monoclinic Au2PdF5 (C2/m, #12), uniaxial strain ε = -1% along [100] / r²SCAN+D3(BJ) (remark: doubtful) / density of states within about 0.2 eV of the Fermi energy 0.226 states/eV per atom
Hf4Ta4Ti7Mn (P-43m) / SevenNet-l3i5 (machine-learned potential) / K_0 128 GPa
rhombohedral NiCrF6 (R-3, #148), -3% (0001) biaxial strain / r²SCAN0 / net magnetization 0.00 μ_B/atom
NaGaCl3Br (Cm), -2.4% uniaxial strain along [010] / HSE / calculated lowest direct band-gap energy E_dir 5.343 eV
orthorhombic NiHf3N (Cmcm, #63) / PET-OMAD-S (machine-learned potential) / G_Hill 83.73 GPa / Young's modulus (Voigt–Reuss–Hill average) 214.6 GPa / Poisson's ratio ν_H in the Hill approximation 0.282 / isotropic aggregate V_P 4.557 km s⁻¹ / transverse elastic wave velocity in the polycrystal 2.513 km s⁻¹ / θ_D from the mean sound velocity 336.3 K
trigonal AlNi4Hf2Mg (P-3m1, #164) / r²SCAN / density of states within about 0.4 eV of the Fermi energy 0.576 states/eV per atom
Ca2CoNi3 (C2/m), +1.2% uniaxial strain along [010] / HSE12 / calculated bandgap 0.00 eV
cubic VGe (P213, #198) / BEEF-vdW / heat of formation -0.22 eV per atom
orthorhombic Pb3O4 (Pbam, #55), +1% (001) biaxial strain, out-of-plane dimension fixed / r²SCAN / m_h* (harmonic average over directions) 0.596 m_e / energy relative to the unstrained structure 0.924 meV atom⁻¹ / mean in-plane stress σ_∥ (positive = tensile) 0.836 GPa
orthorhombic C2HgN2Te2 (Cmce, #64) / mBEEF (remark: doubtful: it includes the strain energy of another functional's geometry) / heat of formation 0.60 eV per atom
hexagonal PtKH3 (P63/mmc, #194) / HISS (remark: doubtful) / density of states within about 0.2 eV of the Fermi energy 0.068 states/eV per atom
FeCo2Ni (P4/mmm) / PBEsol+DMFT / largest persistent d-electron local moment in the paramagnet 2.071 Bohr magnetons / largest instantaneous d-electron local moment 2.493 Bohr magnetons